Computed values

Formula  Symmetry  lab value  Functional  Remark  Result
Sc6CuSe2  P-62m, hexagonal  -  r2SCAN meta-GGA  -  permittivity at 633 nm (ε1) -0.74; permittivity at 633 nm (ε2) 16
Fe(SCN)2  C2/m, monoclinic  -  r2SCAN+rVV10  -  electron mass (along a) 1.5 m_e; electron mass (along b) 9.6 m_e; electron mass (normal to the ab plane) 46 m_e
BaCo2Si2  I4/mmm, tetragonal  -  r2SCAN meta-GGA  -  bulk modulus 78 GPa
VRhIr  Cmcm, orthorhombic  -  r2SCAN meta-GGA  -  resistivity times mean free path along worst axis 13.7 ×10⁻¹⁶ Ω m²
AlB2  P6/mmm, hexagonal  formation enthalpy -16 kcal/mol (298 K)  r2SCAN meta-GGA  -  energy of formation -0.04 eV/atom
Mg3Ni4P4  Immm, orthorhombic  -  r2SCAN meta-GGA  -  colour CIELAB (L*) 70; colour CIELAB (a*) 2; colour CIELAB (b*) 5; colour CIELAB (C*) 5
Rh4Cu3Sb  I4/mmm, tetragonal  -  r2SCAN meta-GGA  metallic, and in good metals electrons carry most of the heat  bulk over shear modulus 3.53; longitudinal sound speed 5.08 km/s; transverse sound speed 2.31 km/s; mean sound speed 2.60 km/s; Debye temperature 324 K; minimum lattice thermal conductivity 0.94 W/(m K)
TeO2  Pnma  -  r2SCAN+rVV10  -  electron density of states mass 0.77 m_e; effective density of conduction states at 300 K 1.7e+19 per cm³; distance to the next conduction band 0.36 eV; hole mass 2.4 m_e; hole density of states mass 7.3 m_e; effective density of valence states at 300 K 4.9e+20 per cm³
SrSn  Pnma, orthorhombic  -  r2SCAN meta-GGA  -  mean Bader basin volume (Sr) 22.9 Å³; mean Bader basin volume (Sn) 46.8 Å³
Y4NiSeS2  P2/m, monoclinic  -  HSE06 hybrid DFT  -  computed band gap 0.00 eV
NbW3Mo2  Imma, orthorhombic  -  r2SCAN meta-GGA  -  width of hyperbolic range 0.00 eV; mean interband ε2 from 800 to 2500 nm 27
KMnPaO5  C2/c  -  HSE06 hybrid DFT  -  computed least direct gap 2.20 eV; computed band gap with spin-orbit coupling 2.09 eV
YPt2Ga2  P4/nmm, tetragonal  -  r2SCAN meta-GGA  -  mean Bader charge (Y) 1.85 e; mean Bader charge (Pt) -1.36 e; mean Bader charge (Ga) 0.43 e
VMoRh6  P-6m2, hexagonal  -  r2SCAN meta-GGA  -  permittivity at 633 nm (ε1) 7.2; permittivity at 633 nm (ε2) 64
Sc5Pt4Au  P4/mmm, tetragonal  -  r2SCAN meta-GGA  -  permittivity at 633 nm (ε1) -6.2; permittivity at 633 nm (ε2) 5.8
C5H4MnN2O5  P2_1, monoclinic  -  r2SCAN+rVV10  -  energy of formation -0.80 eV/atom